{"formula": "RbC2N2I3", "sg": "Pmmn, no. 59", "case": "Se_{I} (1-fold site), 1-in-12 replacement", "xc": "DFT (PBEsol)", "total magnetization of the cell [μ_B]": 1, "highest spin moment of any atom [μ_B]": 0.222}
{"formula": "Bi4V2O11", "sg": "P-1", "case": "W substituting for V, 1 in 4", "xc": "TASK", "total magnetization of the cell [μ_B]": 1}
{"formula": "magnesium aluminate", "sg": "Cmcm, no. 63", "case": "Na_{Al}, 12.5% Na-doped", "xc": "r²SCAN+D3(BJ)-ATM", "total magnetization of the cell [μ_B]": 2, "highest spin moment of any atom [μ_B]": 0.557}
{"formula": "copper(I) tetracyanoborate", "sg": "P-43m, no. 215", "case": "Ru_{Cu}, 1-in-4 replacement", "xc": "BLYP", "total magnetization of the cell [μ_B]": 3, "highest spin moment of any atom [μ_B]": 2.274}
{"formula": "TaFeMg2O6", "sg": "R3, no. 146", "case": "neutral V_{Ta}, simulation box of 40 atoms", "xc": "PBEsol+U", "remark": "not the ground state", "total magnetization of the cell [μ_B]": 15, "highest spin moment of any atom [μ_B]": 4.245}
{"formula": "RuLa2NaO6", "sg": "P2_1/c, no. 14", "case": "Sr_{La}, 1-in-8 replacement", "xc": "r²SCAN+D3(BJ)", "remark": "not the ground state", "total magnetization of the cell [μ_B]": 11, "highest spin moment of any atom [μ_B]": 1.642}
{"formula": "B-type scandium oxide", "case": "Ti_{Sc} (site 2 of 3), 1-in-18 replacement", "xc": "DFT (r2SCAN)", "total magnetization of the cell [μ_B]": 1, "highest spin moment of any atom [μ_B]": 0.677}
{"formula": "thorium disulfide", "sg": "Fm-3m, no. 225", "case": "neutral V_{Th}, simulation box of 48 atoms", "xc": "DFT (PBEsol)", "remark": "doubtful: the moment doesn't fit the electron count, so bands are partly filled on this k-mesh", "total magnetization of the cell [μ_B]": 3.281, "highest spin moment of any atom [μ_B]": 0.267}
{"formula": "kaliochalcite (KH3Cu2S2O10)", "case": "Au_{Cu}, 1-in-4 replacement", "xc": "mTASK", "remark": "doubtful: a missing or small moment may come from starting with too little spin, or none", "total magnetization of the cell [μ_B]": 2}
{"formula": "Mn2FeNi", "sg": "I-4m2", "case": "W substituting for Mn (site 1 of 2), 1 in 16", "xc": "DFT (r2SCAN)", "remark": "doubtful: a reported test of magnetic order or of stability may not show what is said of it", "total magnetization of the cell [μ_B]": 79.92, "highest spin moment of any atom [μ_B]": 3.732}
{"formula": "Zn2IrTa", "sg": "F-43m, no. 216", "case": "Ni_{Zn} (next to 4 Ir and 4 Zn), 1-in-16 replacement", "xc": "DFT (LDA)", "remark": "doubtful", "total magnetization of the cell [μ_B]": 0.004, "highest spin moment of any atom [μ_B]": 0.001}
{"formula": "AlInN2", "sg": "P3m1, no. 156", "case": "neutral V_{N} (next to 3 Al and 1 In), simulation box of 36 atoms", "xc": "DFT (r2SCAN)", "remark": "doubtful", "total magnetization of the cell [μ_B]": 0.481, "highest spin moment of any atom [μ_B]": 0.016}
{"formula": "pyrite-type PdN2", "sg": "Pa-3", "case": "V substituting for Pd, 1 in 16", "xc": "DFT (r2SCAN)", "remark": "doubtful: the moment doesn't fit the electron count, so bands are partly filled on this k-mesh", "total magnetization of the cell [μ_B]": 2.482, "highest spin moment of any atom [μ_B]": 2.030}
{"formula": "Cu2Ag2O3", "sg": "C222, no. 21", "xc": "DFT (PBEsol)", "total magnetization of the cell [μ_B]": 2.111, "highest spin moment of any atom [μ_B]": 0.171}
{"formula": "CdAg2GeS4", "sg": "Pmn2_1, no. 31", "case": "P_{S} (site 1 of 3), 1-in-16 replacement", "xc": "DFT (r2SCAN)", "total magnetization of the cell [μ_B]": 1, "highest spin moment of any atom [μ_B]": 0.305}
{"formula": "AlIrTaLi", "sg": "F-43m, no. 216", "case": "neutral Ta_{Li}, simulation box of 32 atoms", "xc": "r²SCAN+rVV10", "remark": "doubtful: the moment doesn't fit the electron count, so bands are partly filled on this k-mesh", "total magnetization of the cell [μ_B]": 2.173, "highest spin moment of any atom [μ_B]": 0.791}